Computed values

Formula & Theory & Remark & Hirshfeld charge on the Rh in the product [e] \\
\hline
bimolecular oxidative-addition reaction between Rh(CH$_2$CHCH$_2$)(CO)$_2$(g) and HF(g) producing RhH(CH$_2$CHCH$_2$)F(CO)$_2$(g) & ωB97X-D3(BJ) & the path may end in a higher isomer of the product & 0.36 \\